First-principles data

With r2SCAN+rVV10, we obtain for CaAl2Si2-type BaCd₂As₂ an electrons per atom (filled shells, As 4p) of 4.8 and a band centre from the valence band top (filled shells, As 4p) of -2.13 eV.